Simulation summary

Cs2SrSnGeTe4 (space group Cm, No. 8)
functional: AM05
directional harmonic mean hole mass ⟨1/mh*⟩⁻¹: 0.508 mₑ

Li2ZnGeSe4 (space group I-42m, No. 121), in the unit cell of Li2ZnGeS4
functional: r2SCAN
remark: doubtful
directional harmonic mean hole mass ⟨1/mh*⟩⁻¹: 0.437 mₑ

orpiment (As2S3) (space group P21/c), -2.4% uniaxial strain along [001]
functional: rev-vdW-DF2
directional harmonic mean hole mass ⟨1/mh*⟩⁻¹: 0.764 mₑ
strain energy: 3.775 meV per atom
uniaxial tensile stress (negative in compression): -2.192 GPa

ordered Mg0.5Zn0.5S (space group P3m1, No. 156)
functional: SCAN+rVV10
directional harmonic mean hole mass ⟨1/mh*⟩⁻¹: 0.557 mₑ

ordered NbCoSi0.5Ge0.5 (space group P-4m2, No. 115)
functional: PBEsol
remark: doubtful
directional harmonic mean hole mass ⟨1/mh*⟩⁻¹: 0.557 mₑ

Li2SrO2 (space group P-3m1, No. 164)
functional: r2SCAN
directional harmonic mean hole mass ⟨1/mh*⟩⁻¹: 1.124 mₑ

TiRuAl2 (space group F-43m, No. 216), biaxial ε∥ = +2.25%, (111) plane
functional: vdW-DF-C09
remark: doubtful: the gap is so narrow that the bands may be inverted
directional harmonic mean hole mass ⟨1/mh*⟩⁻¹: 0.650 mₑ

P (space group R-3m, No. 166)
functional: LDA
directional harmonic mean hole mass ⟨1/mh*⟩⁻¹: 1.476 mₑ
measured: P (black phosphorus, orthorhombic, Cmce): hole mass 0.238 m_e (single crystal, cyclotron mass in the a-c plane, field along b)

SiC (space group P3m1, No. 156), -2% strain applied along the [1-100] axis
functional: LDA
directional harmonic mean hole mass ⟨1/mh*⟩⁻¹: 0.639 mₑ
strain energy: 6.244 meV per atom
uniaxial tensile stress (negative in compression): -9.744 GPa
measured: unstrained SiC (α, hexagonal, P63mc): hole mass 1 m_e

NaSb3O4Br2 (space group Amm2, No. 38)
functional: r2SCAN
directional harmonic mean hole mass ⟨1/mh*⟩⁻¹: 1.016 mₑ

CsZnIrCl6 (space group P312, No. 149)
functional: HSE06
remark: doubtful
directional harmonic mean hole mass ⟨1/mh*⟩⁻¹: 2.805 mₑ

Lu2CrAlO6 (space group P4/mmm, No. 123)
functional: r2SCAN+rVV10
remark: not the ground state
directional harmonic mean hole mass ⟨1/mh*⟩⁻¹: 1.504 mₑ
maximum local spin moment: 2.384 μB

Rb2LiCrI6 (space group P-3m1, No. 164)
functional: PBEsol
directional harmonic mean hole mass ⟨1/mh*⟩⁻¹: 0.844 mₑ
elastic stiffness constant C11: 24.36 GPa
elastic stiffness constant C12: 8.18 GPa
elastic stiffness constant C13: 2.09 GPa
elastic stiffness constant C33: 18.71 GPa
elastic stiffness constant C44: -0.06 GPa

PbCdZnSe3 (space group P3m1, No. 156)
functional: PBEsol
directional harmonic mean hole mass ⟨1/mh*⟩⁻¹: 0.586 mₑ

Cs2NaCoC6N6 (space group Fm-3m, No. 225)
functional: GLLB-SC
directional harmonic mean hole mass ⟨1/mh*⟩⁻¹: 5.672 mₑ

C16H8Te3 (space group P2_12_12_1, No. 19)
functional: LDA
remark: doubtful
directional harmonic mean hole mass ⟨1/mh*⟩⁻¹: 2.031 mₑ

Cs3Au2I (space group P4/mmm)
functional: PBEsol
directional harmonic mean hole mass ⟨1/mh*⟩⁻¹: 0.309 mₑ
polycrystalline shear modulus in the Voigt-Reuss-Hill approximation: 8.26 GPa
Young's modulus (Voigt–Reuss–Hill average): 20.68 GPa
elastic stiffness constant C11: 24.55 GPa
elastic stiffness constant C12: 8.92 GPa

CaCdPH (space group P6_3mc, No. 186)
functional: r2SCAN
directional harmonic mean hole mass ⟨1/mh*⟩⁻¹: 0.643 mₑ

In3Al3P4As2 (space group P3m1, No. 156)
functional: MS0
directional harmonic mean hole mass ⟨1/mh*⟩⁻¹: 0.276 mₑ

Y4Hf3Si3O18 (space group Cm, No. 8)
functional: HSE06
remark: doubtful
directional harmonic mean hole mass ⟨1/mh*⟩⁻¹: 1.590 mₑ

Mg3Al2SiO8 (space group Cm), +1% biaxial strain in the (010) plane
functional: HLE16
directional harmonic mean hole mass ⟨1/mh*⟩⁻¹: 3.614 mₑ

Ga5Al2Sb7 (space group I-4m2, No. 119), +2.4% strain applied along the [001] axis
functional: r2SCAN
directional harmonic mean hole mass ⟨1/mh*⟩⁻¹: 0.092 mₑ
strain energy: 3.265 meV per atom
uniaxial tensile stress (negative in compression): 1.564 GPa

CaIn2O4 (space group I4/mmm)
functional: PBEsol
directional harmonic mean hole mass ⟨1/mh*⟩⁻¹: 1.538 mₑ

La2CrAlO6 (space group P4/mmm, No. 123)
functional: mTASK
remark: not the ground state
directional harmonic mean hole mass ⟨1/mh*⟩⁻¹: 1.648 mₑ
maximum local spin moment: 2.944 μB

C22H12N2O2S (space group P-1, No. 2), external pressure of 1.5 GPa
functional: LDA
remark: doubtful
directional harmonic mean hole mass ⟨1/mh*⟩⁻¹: 5.295 mₑ

BaPbSn2O6 (space group Pmm2, No. 25), (010) in-plane biaxial strain of -4.5%, no out-of-plane cell relaxation
functional: PBEsol
remark: doubtful
directional harmonic mean hole mass ⟨1/mh*⟩⁻¹: 1.405 mₑ

RbLiH2Br2Cl2 (space group P1)
functional: PBEsol
remark: doubtful: it relaxed to a cell whose proportions differ from the given one's by over 8%
directional harmonic mean hole mass ⟨1/mh*⟩⁻¹: 1.336 mₑ
relative energy vs. the C2 ordering with 67% heteroatomic pairs: 1.594 meV per atom

tetragonal BaWO4, applied [001]–[110] shear of +6.75%
functional: r2SCAN
remark: doubtful
directional harmonic mean hole mass ⟨1/mh*⟩⁻¹: 3.080 mₑ

C4H8N2O2Se (space group P-1), +0.5% biaxial strain in the (010) plane
functional: r2SCAN+D3(BJ)
remark: doubtful
directional harmonic mean hole mass ⟨1/mh*⟩⁻¹: 3.705 mₑ

Pb3ZrTi2O9 (space group P4/mmm, No. 123)
functional: rSCAN
directional harmonic mean hole mass ⟨1/mh*⟩⁻¹: 0.465 mₑ

Pb2MgZnS4 (space group Pmm2)
functional: TASK
directional harmonic mean hole mass ⟨1/mh*⟩⁻¹: 0.453 mₑ

CoI3 (space group C2/m, No. 12), -0.8% strain applied along the [010] axis
functional: LDA
directional harmonic mean hole mass ⟨1/mh*⟩⁻¹: 1.249 mₑ
strain energy: 0.393 meV per atom
uniaxial tensile stress (negative in compression): -0.576 GPa